First-principles data

We ran DFT-r2SCAN on HfCrGe [P-62m, No. 189] and found that its Hf 5d partial density of states at the Fermi level per eV per Hf atom is 0.46, its Cr 3d partial density of states at the Fermi level per eV per Cr atom is 0.70, its Ge 4s partial density of states at the Fermi level per eV per Ge atom is 0.014 and its Ge 4p partial density of states at the Fermi level per eV per Ge atom is 0.11. We ran DFT-r2SCAN on IrPt [P4/nmm, No. 129] and found that its Ir 5d partial density of states at the Fermi level per eV per Ir atom is 1.00 and its Pt 5d partial density of states at the Fermi level per eV per Pt atom is 0.79. When TaNiRuZn [I-4m2, No. 119] is calculated with DFT-r2SCAN, the Ta 5d partial density of states at the Fermi level per eV per Ta atom is 0.43, the Ni 3d partial density of states at the Fermi level per eV per Ni atom is 0.27, the Ru 4d partial density of states at the Fermi level per eV per Ru atom is 0.28 and the Zn 3d partial density of states at the Fermi level per eV per Zn atom is 0.010. We ran DFT-r2SCAN on BaSr2Ca9 [P4/mmm, No. 123] and found that its Ba 5d partial density of states at the Fermi level per eV per Ba atom is 1.23, its Sr 4d partial density of states at the Fermi level per eV per Sr atom is 0.95 and its Ca 3d partial density of states at the Fermi level per eV per Ca atom is 0.62. We ran DFT-r2SCAN on LaCr4N4 [I4/m, No. 87] and found that its La 5d partial density of states at the Fermi level per eV per La atom is 0.051, its La 4f partial density of states at the Fermi level per eV per La atom is 0.029, its Cr 3d partial density of states at the Fermi level per eV per Cr atom is 0.30 and its N 2p partial density of states at the Fermi level per eV per N atom is 0.058. We ran DFT-r2SCAN on YRuGa2 [P21/m] and found that its Y 4d partial density of states at the Fermi level per eV per Y atom is 0.42, its Ru 4d partial density of states at the Fermi level per eV per Ru atom is 0.72, its Ga 4s partial density of states at the Fermi level per eV per Ga atom is 0.036 and its Ga 4p partial density of states at the Fermi level per eV per Ga atom is 0.30. We ran DFT-r2SCAN on Ho4NiB14 [P4/mnc, No. 128] and found that its Ho 5d partial density of states at the Fermi level per eV per Ho atom is 0.19, its Ni 3d partial density of states at the Fermi level per eV per Ni atom is 0.34 and its B 2p partial density of states at the Fermi level per eV per B atom is 0.078. When Ta4MoRh [P4/mmm, No. 123] is calculated with DFT-r2SCAN, the Ta 5d partial density of states at the Fermi level per eV per Ta atom is 0.51, the Mo 4d partial density of states at the Fermi level per eV per Mo atom is 0.31 and the Rh 4d partial density of states at the Fermi level per eV per Rh atom is 0.47. We ran DFT-r2SCAN on YIrGe [Pnma] and found that its Y 4d partial density of states at the Fermi level per eV per Y atom is 0.34, its Ir 5d partial density of states at the Fermi level per eV per Ir atom is 0.31, its Ge 4s partial density of states at the Fermi level per eV per Ge atom is 0.027 and its Ge 4p partial density of states at the Fermi level per eV per Ge atom is 0.20. We ran DFT-r2SCAN on V2Ru [I4/mmm] and found that its V 3d partial density of states at the Fermi level per eV per V atom is 0.81 and its Ru 4d partial density of states at the Fermi level per eV per Ru atom is 0.26. We ran DFT-r2SCAN on MnFe [P4/nmm, No. 129] and found that its Mn 3d partial density of states at the Fermi level per eV per Mn atom is 0.42 and its Fe 3d partial density of states at the Fermi level per eV per Fe atom is 0.52. We ran DFT-r2SCAN on Tm3Ru2Ge3 [Cmcm] and found that its Tm 5d partial density of states at the Fermi level per eV per Tm atom is 0.36, its Ru 4d partial density of states at the Fermi level per eV per Ru atom is 0.47, its Ge 4s partial density of states at the Fermi level per eV per Ge atom is 0.017 and its Ge 4p partial density of states at the Fermi level per eV per Ge atom is 0.17. When La2Rh3AgSn4 [P-4m2, No. 115] is calculated with DFT-r2SCAN, the La 5d partial density of states at the Fermi level per eV per La atom is 0.86, the La 4f partial density of states at the Fermi level per eV per La atom is 0.097, the Rh 4d partial density of states at the Fermi level per eV per Rh atom is 0.69, the Ag 4d partial density of states at the Fermi level per eV per Ag atom is 0.092, the Sn 5s partial density of states at the Fermi level per eV per Sn atom is 0.042 and the Sn 5p partial density of states at the Fermi level per eV per Sn atom is 0.50. When SrPdZn2 [R-3m] is calculated with DFT-r2SCAN, the Sr 4d partial density of states at the Fermi level per eV per Sr atom is 0.57, the Pd 4d partial density of states at the Fermi level per eV per Pd atom is 0.11 and the Zn 3d partial density of states at the Fermi level per eV per Zn atom is 0.008. We ran DFT-r2SCAN on BaPd2Ge3 [Cmcm] and found that its Ba 5d partial density of states at the Fermi level per eV per Ba atom is 0.48, its Pd 4d partial density of states at the Fermi level per eV per Pd atom is 0.35, its Ge 4s partial density of states at the Fermi level per eV per Ge atom is 0.064 and its Ge 4p partial density of states at the Fermi level per eV per Ge atom is 0.56. When AgZn [Cmmm, No. 65] is calculated with DFT-r2SCAN, the Ag 4d partial density of states at the Fermi level per eV per Ag atom is 0.038 and the Zn 3d partial density of states at the Fermi level per eV per Zn atom is 0.005.